Calculated properties

surface reaction cyclo[CH$_2$CH$_2$CH$_2$CHCH](ads) → cyclo[CH$_2$CH$_2$CHCHCH](ads) + H(ads) on Cu(111) by harmonic transition-state theory on r²SCAN+rVV10//rev-vdW-DF2 (remark: the same calculation in rev-vdW-DF2 missed its lab check on barriers) => log10 of the forward rate constant in s⁻¹ (200 °C) 3.0, log10 of the forward rate constant in s⁻¹ (300 °C) 4.8, log10 of the forward rate constant in s⁻¹ (400 °C) 6.0, log10 of the backward rate constant in s⁻¹ (300 °C, per site at unit coverages) 8.2, log10 of the reaction probability per collision from the gas (300 °C) -4.8
reaction Ru(C2H5)Cp(CO)2* → Ru(C2H4)Cp(CO)2* + H* on Ru(10-11) by harmonic transition-state theory on RPBE//rev-vdW-DF2 => log10 of the forward rate constant in s⁻¹ (200 °C) 5.3, log10 of the forward rate constant in s⁻¹ (300 °C) 6.6, log10 of the forward rate constant in s⁻¹ (400 °C) 7.5, log10 of the reaction probability per collision from the gas (300 °C) -7.2
the reaction Ta(N(CH3)2)2(NH)* → Ta(HN(CH3)2)(N(CH3)2)N* on N-terminated ε-TaN(10-11) by harmonic transition-state theory on r²SCAN+rVV10//rev-vdW-DF2 (remark: the same calculation in rev-vdW-DF2 missed its lab check on barriers) => log10 of the forward rate constant in s⁻¹ (200 °C) -4.5, log10 of the forward rate constant in s⁻¹ (300 °C) -1.4, log10 of the forward rate constant in s⁻¹ (400 °C) 0.8, log10 of the backward rate constant in s⁻¹ (300 °C) 4.7
conversion of surface-bound MoO$_2$F$_2$ and Si(CH$_3$)$_3$ into surface-bound MoO$_2$F and SiF(CH$_3$)$_3$ on Mo(110) by harmonic transition-state theory on RPBE//rev-vdW-DF2 (remark: a lower minimum lies just before the saddle; only an estimate, as no saddle converged; further bonds break past the saddle) => log10 of the forward rate constant in s⁻¹ (200 °C, per site at unit coverages) -4.9, log10 of the forward rate constant in s⁻¹ (300 °C, per site at unit coverages) -1.6, log10 of the forward rate constant in s⁻¹ (400 °C, per site at unit coverages) 0.7
elementary step CH$_2$C(CH)CH$_2$* + * → CH$_2$CCH$_2$* + CH* on tetragonal WSi$_2$(112) with Si termination by harmonic transition-state theory on optB88-vdW//rev-vdW-DF2 (remark: the same calculation in rev-vdW-DF2 missed its lab check on barriers; the barrier may be too low, as DFT didn't follow the whole path) => log10 of the forward rate constant in s⁻¹ (200 °C) -1.5, log10 of the forward rate constant in s⁻¹ (300 °C) 1.1, log10 of the forward rate constant in s⁻¹ (400 °C) 2.9
dissociation step *CCHCHCHCO → *CHCHCHC + *CO on the (211) facet of Rh by harmonic transition-state theory on rev-vdW-DF2 (remark: this method missed its lab check on barriers) => log10 of the forward rate constant in s⁻¹ (200 °C) 6.3, log10 of the forward rate constant in s⁻¹ (300 °C) 7.6, log10 of the forward rate constant in s⁻¹ (400 °C) 8.6, log10 of the backward rate constant in s⁻¹ (300 °C, per site at unit coverages) 1.0
CH$_2$CH(ads) → CH$_2$(ads) + CH(ads) on NiSi$_2$(111) with Si termination by harmonic transition-state theory on RPBE//rev-vdW-DF2 => log10 of the forward rate constant in s⁻¹ (200 °C) -10.2, log10 of the forward rate constant in s⁻¹ (300 °C) -6.3, log10 of the forward rate constant in s⁻¹ (400 °C) -3.6, log10 of the backward rate constant in s⁻¹ (300 °C, per site at unit coverages) 4.6
step *Ir(acac)3 → *Ir(CH$_3$C(O)CC(CH$_3$)O)(acac)2 + *H on the (211) facet of iridium, acac: acetylacetonate by harmonic transition-state theory on r²SCAN+rVV10//rev-vdW-DF2 (remark: the same calculation in rev-vdW-DF2 missed its lab check on barriers) => log10 of the forward rate constant in s⁻¹ (200 °C) 9.2, log10 of the forward rate constant in s⁻¹ (300 °C) 9.6, log10 of the forward rate constant in s⁻¹ (400 °C) 10.0, log10 of the backward rate constant in s⁻¹ (300 °C, per site at unit coverages) -8.0, log10 of the reaction probability per collision from the gas (300 °C) 0.0